Task: estimate the r2SCAN result for LaAuTe [P4/nmm].
Answer: volume 29.3 Å³ per atom

Task: estimate the PET-OMAD-S (machine-learned potential) result for triclinic HgTlAlSeTe<sub>3</sub> [P1] (remark: without LO-TO splitting).
Answer: top optical phonon 335 cm⁻¹

Q: What does HSE06 give for Mg3SSeTe [Cm]?
A: The theoretical smallest direct gap is 2.947 eV and the hole mass (harmonic mean over directions) is 0.661 m_e.

Task: estimate the PBEsol+D3 result for cubic CaLa<sub>2</sub>Se<sub>4</sub> [Fd-3m] (lattice parameters set to SrLa<sub>2</sub>Se<sub>4</sub> values).
Answer: theoretical band gap 2.23 eV